- Cu3AgO2 (space group R-3m): DFT-PBE hole mass (harmonic mean over directions) 0.553 m_e
- WSSe (space group P-3m1): r2SCAN+D3(BJ) hole mass (harmonic mean over directions) 0.749 m_e
- NaLiTa2O6 (space group R3): DFT (LDA) (remark: doubtful) hole mass (harmonic mean over directions) 2.180 m_e
- Ti2Li4SiGeO10 (space group P-4m2): DFT (r2SCAN) hole mass (harmonic mean over directions) 1.553 m_e
- In3Se2S (space group Cm): r2SCAN+D3(BJ) hole mass (harmonic mean over directions) 0.274 m_e
- Al4Ga2InScP8 (space group Pm): DFT-PBEsol hole mass (harmonic mean over directions) 0.384 m_e, energy of mixing from InGaAl2P4 and ScGaAl2P4 in the Pm structure -0.023 meV/atom
- InSc5N6 (space group C2/m): DFT-PBE hole mass (harmonic mean over directions) 0.400 m_e, shear modulus (Hill average) 135.2 GPa, Young's modulus (Hill average) 328.4 GPa
- SnZn2SiO6 (space group R3): DFT-PBEsol hole mass (harmonic mean over directions) 2.447 m_e, shear modulus (Hill average) 102.0 GPa, Young's modulus (Hill average) 264.5 GPa, highest zone-centre vibration of the computed cell 742.8 cm⁻¹, energy of mixing from ZnSnO3 and ZnSiO3 in the R3c structure 11.67 meV/atom, Poisson's ratio (Hill average) 0.296